Computed values

[DFT (r2SCAN)] TiB2 [P6/mmm], Mo_Ti, chemical potentials bounded by the elemental phases or spontaneous vacancy formation, competing compounds not considered (remark: not checked against measurements; may not be converged with the cell's size): E_sol(Mo), Ti-rich, μ_Mo = E_bulk(Mo) = 2.02 eV, E_sol(Mo), B-rich, μ_Mo = E_bulk(Mo) = -1.34 eV
[PBE0-D3(BJ) on r2SCAN+rVV10 geometries] organosilicate glass (SiCOH) with CH3/Si = 1 (Si22C22O33H66 model), one HCl molecule, lowest-energy interstitial site of one cell, centre 2.17 Å from the nearest pristine host atom, shortest contact with the host H···O 1.88 Å (remark: not checked against measurements; the glass is a bond-switching model): dissolution energy (referenced to the free gas, negative if favorable) = -0.33 eV
[r2SCAN+rVV10 on r2SCAN geometries] excess Al atom in a SiC:H dielectric with 42% H, net charge 0, mean of per-cell minimum-energy sites (remark: not checked against measurements; the glass is a bond-switching model): insertion energy relative to bulk Al = 1.22 eV, solution energy relative to an isolated Al atom = -2.51 eV
[PBEsol on rescaled r2SCAN geometries] TiN [Fm-3m], S at a vacancy trap on the Ti sublattice, S coordinated by 2 N, vacancy formation energy included, S from H2S releasing H2, removed Ti referenced to elemental Ti (remark: not checked against measurements): dissolution energy neglecting zero-point vibrations = 8.51 eV, ZPE-corrected solution energy (ZPE from r2SCAN) = 8.44 eV
[HSE06 on r2SCAN geometries] interstitial K atom in amorphous SiOC with 9% C and no H, charge state +1, EF at midgap, averaged over the lowest-energy site of each cell (remark: not checked against measurements; the glass is a bond-switching model): solution energy relative to an isolated K atom = -3.17 eV
[DFT (r2SCAN)] Ti2N [P42/mnm], F at a vacancy trap on the N sublattice, F coordinated by 6 Ti, vacancy formation energy included, F from HF releasing H2, removed N referenced to elemental N (remark: not checked against measurements): dissolution energy neglecting zero-point vibrations = 3.73 eV, ZPE-corrected solution energy = 3.68 eV
[r2SCAN+rVV10 on rescaled r2SCAN geometries] AuAl2 [Fm-3m], Cl at a vacancy trap on the Au sublattice, Cl neighboring 8 Al, incl. Au vacancy formation, μ_Cl from Cl2(g), μ_Au from pure Au (remark: not checked against measurements): dissolution energy neglecting zero-point vibrations = 2.30 eV
[DD-PBE0 on r2SCAN geometries] an extra K atom in porous organosilicate glass (SiCOH) with two methyl groups to three Si, charge 0, mean over cells' lowest sites (remark: not checked against measurements; the glass is a bond-switching model; charge or spin leaves the guest in some cells): solution energy relative to an isolated K atom = -0.06 eV
[r2SCAN+rVV10 on rescaled r2SCAN geometries] NiSi [Pnma], B at a vacancy trap on the Si sublattice, B neighbouring 6 Ni and 2 Si, vacancy creation included, B from B2H6 precursor giving off H2, Si removed to its elemental phase (remark: not checked against measurements): dissolution energy neglecting zero-point vibrations = 1.43 eV, ZPE-corrected solution energy (ZPE from r2SCAN) = 1.05 eV
[rev-vdW-DF2 on r2SCAN+rVV10 geometries] hydrogenated amorphous silicon carbide (SiC:H) with 42% H (modelled as Si40C44H60), one CH4 molecule, at one cell's lowest site, centred 2.35 Å from the nearest atom of the undisturbed glass, closest contact H to H 1.90 Å (remark: not checked against measurements; the glass is a bond-switching model): dissolution energy (referenced to the free gas, negative if favorable) = -0.10 eV
[DFT (r2SCAN)] Al3Sc [Pm-3m], Li_Al, chemical potentials bounded by the elemental phases or spontaneous vacancy formation, competing compounds not considered (remark: not checked against measurements): E_sol(Li), Al-rich, μ_Li = E_bulk(Li) = 0.31 eV, E_sol(Li), Sc-rich, μ_Li = E_bulk(Li) = -0.34 eV
[RPBE on r2SCAN geometries] TaC [Fm-3m], Ag_C (remark: not checked against measurements): Ag impurity formation energy, referenced to bulk Ag and diamond = 5.92 eV
[PBEsol on r2SCAN geometries] excess Mn atom in non-crystalline SiO2, charge state +2, EF at midgap, averaged over the lowest-energy site of each cell (remark: not checked against measurements; a learned potential made the glass): insertion energy relative to bulk Mn = 3.21 eV, solution energy relative to an isolated Mn atom = -1.34 eV
[optB86b-vdW on r2SCAN geometries] Ti5Si3 [P63/mcm], Au_Ti, energetically preferred site among the inequivalent ones (remark: not checked against measurements): E_sol(Au), μ_Au = E_bulk(Au), μ_Ti = E_bulk(Ti) = 1.23 eV
[r2SCAN+rVV10 on r2SCAN geometries] excess Ru atom in non-crystalline Zr2Al2O7, charge state +4, EF at midgap, averaged over the lowest-energy site of each cell (remark: not checked against measurements; a learned potential made the glass): insertion energy relative to bulk Ru = 3.89 eV, solution energy relative to an isolated Ru atom = -2.78 eV
[optB86b-vdW on r2SCAN geometries] NiAl [Pm-3m], Si_Ni, chemical potentials bounded by the elemental phases or spontaneous vacancy formation, competing compounds not considered (remark: not checked against measurements): E_sol(Si), Ni-rich, μ_Si = E_bulk(Si) = 2.09 eV, E_sol(Si), Al-rich, μ_Si = E_bulk(Si) = 1.02 eV